crystal  space group  system  method  remark  result
In4NPAs2 (010)  Cm, #8  10.3 Å thick film  GGA-PBE  -  ionization potential 5.0 eV
TiNbCa2O6  P4/mmm, #123  -  GGA-PBE  -  formation energy -3.0 eV per atom
Al3Ir2Mn3  P-6m2, #187  Zn_Al center (9-fold site), 16.7% Zn-doped  GGA-PBE  -  density of states within about 0.4 eV of the Fermi level 0.525 states/eV per atom; net spin moment of the cell 20.52 μB; largest spin moment on one atom 3.532 μB
hcp Ni  P63/mmc  (10-10) surface, 4.3 Å film  GGA-PBE  -  density of states within about 0.2 eV of the Fermi level 2.063 states/eV per atom; spin polarisation near the Fermi level -82.56 %; largest spin moment on one atom 0.793 μB
ScMn2S3  Immm  -  GGA-PBEsol  -  mean distance from Mn to its 6 nearest neighbours 2.535 Å
Ge2NI  Pmn21, #31  sheet, 2 ML  rev-vdW-DF2  -  electron affinity 4.4 eV
NbMoS3Se  P3m1  -  r²SCAN+D3(BJ)  -  formation energy -1.1 eV per atom
AlGa5PAs5  P3m1, #156  Te_As center (site 4 of 5), 20% Te-doped  LDA  doubtful  net spin moment of the cell 0.135 μB; largest spin moment on one atom 0.016 μB